Formula  Space group  System  Functional  Result
LiCaBi  Pnma  at a temperature of 600 K  r²SCAN+rVV10  lattice thermal conductivity along the a axis 1.7 W m-1 K-1; κ_lat (b axis) 1.6 W m-1 K-1; c-axis phonon thermal conductivity kph 1.2 W m-1 K-1
Rb₂Mn₃Se₄  Ibam  at a temperature of 300 K  r²SCAN+rVV10  lattice thermal conductivity along the a axis 1.7 W m-1 K-1; κ_lat (b axis) 1.6 W m-1 K-1; c-axis phonon thermal conductivity kph 1.0 W m-1 K-1
GaAlP2  I-42d  at 600 K  r2SCAN  lattice contribution to the thermal conductivity 20 W m-1 K-1; phonon thermal conductivity of the isotopically pure crystal 20 W m-1 K-1; κ_lat (grain size 100 nm) 7.2 W m-1 K-1; thermal diffusivity due to phonons 10 mm²/s; CV/V 1.94 MJ/(m³ K); heat-capacity-weighted mean anharmonic linewidth relative to frequency (%) 1.1
NbV₃O₈  Cm  at a temperature of 300 K  r²SCAN+U  lattice thermal conductivity along the a axis 5.2 W m-1 K-1; κ_lat (b axis) 8.6 W m-1 K-1; c-axis phonon thermal conductivity kph 5.4 W m-1 K-1
Cs₆InAs₃  P2₁/m  at a temperature of 300 K  r²SCAN+rVV10  lattice thermal conductivity along the a axis 0.35 W m-1 K-1; κ_lat (b axis) 0.40 W m-1 K-1; c-axis phonon thermal conductivity kph 0.35 W m-1 K-1
Hf₂NiRuSb₂  I4̄2d  at a temperature of 300 K  r2SCAN  lattice contribution to the thermal conductivity 12 W m-1 K-1; phonon thermal conductivity of the isotopically pure crystal 12 W m-1 K-1; κ_lat (grain size 100 nm) 6.4 W m-1 K-1; thermal diffusivity due to phonons 5.8 mm²/s; CV/V 2.00 MJ/(m³ K); heat-capacity-weighted mean anharmonic linewidth relative to frequency (%) 0.55
BaBPO5  P3121  at 600 K  r2SCAN  lattice thermal conductivity along the a axis 0.93 W m-1 K-1; κ_lat (b axis) 0.93 W m-1 K-1; c-axis phonon thermal conductivity kph 3.0 W m-1 K-1
CuInAl₄S₈  R3m  at a temperature of 300 K  r2SCAN  lattice thermal conductivity along the a axis 4.5 W m-1 K-1; κ_lat (b axis) 4.5 W m-1 K-1; c-axis phonon thermal conductivity kph 5.4 W m-1 K-1
KTlO₂  R3̄m  at a temperature of 300 K  r2SCAN  lattice contribution to the thermal conductivity 4.7 W m-1 K-1; phonon thermal conductivity of the isotopically pure crystal 4.7 W m-1 K-1; κ_lat (grain size 100 nm) 3.6 W m-1 K-1; thermal diffusivity due to phonons 2.0 mm²/s; CV/V 2.34 MJ/(m³ K); heat-capacity-weighted mean anharmonic linewidth relative to frequency (%) 4.3
Ba₆IrP₂Br₃  C2/m  at a temperature of 300 K  r²SCAN+rVV10  lattice contribution to the thermal conductivity 1.4 W m-1 K-1; phonon thermal conductivity of the isotopically pure crystal 1.4 W m-1 K-1; κ_lat (grain size 100 nm) 1.1 W m-1 K-1; thermal diffusivity due to phonons 1.2 mm²/s; CV/V 1.13 MJ/(m³ K); heat-capacity-weighted mean anharmonic linewidth relative to frequency (%) 1.7
ordered Ba₀.₅Ca₀.₅TiO₃  Amm2  at a temperature of 300 K  r2SCAN  lattice contribution to the thermal conductivity 5.2 W m-1 K-1; phonon thermal conductivity of the isotopically pure crystal 5.2 W m-1 K-1; κ_lat (grain size 100 nm) 4.1 W m-1 K-1; thermal diffusivity due to phonons 2.0 mm²/s; CV/V 2.56 MJ/(m³ K); heat-capacity-weighted mean anharmonic linewidth relative to frequency (%) 2.8
YPSe₃S  P1̄  at a temperature of 300 K  r²SCAN+rVV10  lattice thermal conductivity along the a axis 2.7 W m-1 K-1; κ_lat (b axis) 2.0 W m-1 K-1; c-axis phonon thermal conductivity kph 0.83 W m-1 K-1